isolated slab with 6 metal-atom layers built from bulk P21/c ZrO2 in the (001) orientation, 2×1, bare, 1 Ge for Zr per cell (54 Å²), dopants in the cation layer just beneath the outermost one | LDA on r2SCAN+rVV10 geometries (remark: the same calculation in r2SCAN+rVV10 missed its lab check; the doped film is only metastable with the dopants in the middle) | segregation energy of Ge from the film's middle, negative if favorable: -0.220 eV per Ge